At the transition-state theory on ωB97M-V//r2SCAN+rVV10 level, HfCl4 adsorbed on a full inhibitor layer of butanethiol (bound by BuSH + NH2* → C4H9S* + NH3; 3.8 per nm²) on amino-functionalized HfO₂(001) (monoclinic phase, μ-NH₂ coverage 3.8/nm², μ-OH coverage 3.8/nm²) (1.06 nm² supercell, gas pressure 10 Pa) (remark: not checked against measurements; the slab has a lower form; with estimated vibrations) shows a log₁₀ of the equilibrium fractional surface coverage of the undissociated molecule at 250 °C, reactions excluded of -9.6.
According to transition-state theory on rev-vdW-DF2//r2SCAN+rVV10, tetrakis(dimethylamido)hafnium adsorbed on a full inhibitor layer of isopropanol (bound by iPrOH → C3H7O* + ½ H2; 3.4 per nm²) on bare (111) face of copper (1.48 nm² supercell, gas pressure 10 Pa) (remark: not checked against measurements; with estimated vibrations) has a log₁₀ of the equilibrium fractional surface coverage of the undissociated molecule at 250 °C, reactions excluded of -11.6.
According to transition-state theory on r2SCAN+rVV10, H2 adsorbed on a full inhibitor layer of C6H6 (bound by C6H6 → C6H5* + ½ H2; 2.7 per nm²) on bare (110) face of tungsten (1.48 nm² supercell, gas pressure 10 Pa) (remark: this method missed its lab check on layers' densities and losses) has a log₁₀ of the equilibrium fractional surface coverage of the undissociated molecule at 250 °C, reactions excluded of -7.9.
According to transition-state theory on r2SCAN+rVV10, H2 adsorbed on a full inhibitor layer of methanesulfonic acid (bound by MeSO3H → CH3SO3* + ½ H2; 5.6 per nm²) on clean (100) surface of TiN (1.78 nm² supercell, gas pressure 10 Pa) (remark: this method missed its lab check on layers' densities and losses) has a log₁₀ of the equilibrium fractional surface coverage of the undissociated molecule at 250 °C, reactions excluded of -7.7.
According to transition-state theory on r2SCAN+rVV10, Mo(CO)6 adsorbed on a full inhibitor layer of (dimethylamino)dimethyl(octyl)silane (bound by SiMe2(nOct)(NMe2) + H* → SiC10H23* + C2H7N; 2.8 per nm²), less one molecule per cell, on a-SiO₂ (4.1 OH/nm²) (1.45 nm² supercell, gas pressure 10 Pa) (remark: not checked against measurements; a better pose may have been missed; one patch of a glass that a learned potential made; the reference layer relaxed to a lower form; the slab has a lower form; with estimated vibrations) has a log₁₀ of the equilibrium fractional surface coverage of the undissociated molecule at 250 °C, reactions excluded of -8.4.
At the transition-state theory on optB88-vdW//r2SCAN+rVV10 level, tetrakis(dimethylamido)hafnium adsorbed on a full inhibitor layer of (dimethylamino)trimethylsilane (bound by SiMe3(NMe2) → SiC3H9* + C2H6N*; 1.1 per nm²) on O-precovered Mo(110) (θ = 0.5 ML, threefold hollows, 2×1 structure) (1.82 nm² supercell, gas pressure 10 Pa) (remark: not checked against measurements; it binds more strongly between the inhibitors; rates may be too high at low temperature; with estimated vibrations) shows a log₁₀ of the equilibrium fractional surface coverage of the undissociated molecule at 250 °C, reactions excluded of -6.0.
At the transition-state theory on rev-vdW-DF2//r2SCAN+rVV10 level, tricarbonyl(trimethylenemethane)ruthenium adsorbed on a full inhibitor layer of (dimethylamino)trimethylsilane (bound by SiMe3(NMe2) → SiC5H14N* + ½ H2; 1.9 per nm²) on bare (0001) face of ruthenium (1.57 nm² supercell, gas pressure 10 Pa) (remark: not checked against measurements; it binds more strongly between the inhibitors; with estimated vibrations) shows a log₁₀ of the equilibrium fractional surface coverage of the undissociated molecule at 250 °C, reactions excluded of -11.3.